free-standing wz-GaN(11-20) (bulk space group P6_3mc, thickness of 7 cation layers), no adsorbates; r2SCAN+rVV10 (remark: not checked against measurements); avg. bond length of surface N (CN = 3) 1.87 Å; mean Bader charge of 3-coordinate nitrogen at the surface -1.53 e
a free-standing (0001) film of 6 cation layers cut from wurtzite (P63mc) AlN, 2×2 cell, with 1 × (N³⁻ added on the positive face and N³⁻ taken off on the negative face) per 33 Å² cell; r2SCAN+rVV10 (remark: not checked against measurements); ⟨d_M–N⟩ for μ_3-N at the negative polar surface 1.79 Å; average Bader charge of 3-fold cation-coordinated nitrogen at the negatively polarized surface -2.31 e